Computed values

According to PBEsol, a (100)-oriented LaPt₂Ge surface (Pnma) (7.6 Å thick film) has a DOS near EF (about ±0.2 eV) of 0.671 states/eV per atom.
At the r²SCAN level, a Bi(Te) center in chalcopyrite AgAlTe₂ (1 of 16 replaced) shows a cell length a of 6.386 Å, a lattice parameter c of 12.13 Å, a ⟨d⟩ from the doped site to its 4 NNs of 2.797 Å and a per-atom volume change ΔV/V0 of 0.572 %.
At the r²SCAN level, Zr₂TaNbNi₄Ge₈ (I4mm) shows a ρ_calc of 8.552 g/cm^3, a mean nearest-neighbour (NN) spacing of 2.530 Å, a cell length a of 5.260 Å, a lattice parameter c of 17.86 Å, a mean interatomic distance between niobium and its 12 nearest neighbouring atoms of 2.823 Å and a mean interatomic distance between tantalum and its 12 nearest neighbouring atoms of 2.818 Å.
According to LDA, a Sn(Bi) center in MgCu₄Bi (F4̄3m) (12.5% Sn doping) has a DOS near EF (about ±0.4 eV) of 0.287 states/eV per atom.
According to PBEsol, a Ge(Al) center in BaCuZnAl (R3m) (1 of 8 replaced) has a substitution energy of -0.18 eV.
According to PBEsol, a Mn(Ti) center in TiSi₂ (C2/c) (1 of 10 replaced) has a DOS near EF (about ±0.4 eV) of 0.336 states/eV per atom, a spin polarization P close to the Fermi level of 1.96 %, a total spin moment per cell of 2.344 μ_B and a maximum spin magnetic moment on a single atom of 1.976 μ_B.
According to HSE06, Ga5AlN3Sb3 (Cm) has a cell length a of 6.528 Å, a lattice constant b of 11.12 Å and a lattice parameter c of 6.052 Å.
According to GFN1-xTB (tight binding), a v(S)× center (site 4 of 10) in NbTi₂Mo₂S₁₀ (Cm) (30 atoms per supercell) has a DOS near EF (about ±0.4 eV) of 0.789 states/eV per atom.
According to r²SCAN, a (001)-oriented Sr₃GeO surface (Pnma) (3.5 Å thick film) has an ionisation energy of 2.54 eV.
At the r²SCAN level, Ca2Cu2Ga (Immm) shows a calculated Eg of 0.00 eV.
At the HSEsol level, a slab cut parallel to the (100) plane of K₂MgGeSe₄ (thickness t ≈ 12 Å (ordered-cell indices), Te substitution at the outermost Se sites) shows a calculated Eg of 2.50 eV.
According to PBEsol, the (001) surface of CoNiSi (Pnma) (3.5 Å film) has a magnetic moment of 0.29 μB/atom.
At the MACE-MPA-0 (machine-learned potential) level, La substituting for Sc in Sc3RhGa3Si2 (P31m) (1 in 9) shows a substitution energy of 0.59 eV.
According to r²SCAN, Y3IrPd2Al3 (P31m) has a cell length a of 7.036 Å and a lattice parameter c of 4.133 Å.
According to HISS, a (311)-oriented antifluorite Li₂O surface (5.5 Å thick film) has a conduction band minimum below the vacuum level of 1.00 eV.
At the HSE06 level, a (100)-oriented NbW₈ surface (I4/mmm) (14.3 Å thick film) shows a calculated Eg of 0.00 eV.